hybrid DFT (HSE06) predicts that monoclinic LiTl$_{2}$Cr$_{3}$F$_{12}$ (lithium thallium chromium fluoride) in C2, No. 5 has a calculated VBM–CBM gap of 4.94 eV.
hybrid DFT (HSE06) predicts that CaAg(SeO3)2 in C2/c has a calculated VBM–CBM gap of 1.90 eV.
DFT (r2SCAN) predicts that monoclinic CaInGe (calcium indium germanide) in C2/m, No. 12 has a calculated VBM–CBM gap of 0.00 eV.
hybrid DFT (HSE06) predicts that hannayite ((NH$_{4}$)$_{2}$Mg$_{3}$(HPO$_{4}$)$_{4}$·8H$_{2}$O) has a calculated VBM–CBM gap of 7.13 eV.
hybrid DFT (HSE06) gives LiBaPO4 in P31c a calculated VBM–CBM gap of 6.37 eV.
hybrid DFT (HSE06) gives Tl2Co3ScF12 in C2/m a calculated VBM–CBM gap of 0.00 eV.
hybrid DFT (HSE06) predicts that FrLa2F7 in Cmmm has a calculated VBM–CBM gap of 8.13 eV.
hybrid DFT (HSE06) predicts that Ho3Au3Sb4 in I-43d (remark: 4f levels left out) has a calculated VBM–CBM gap of 0.96 eV.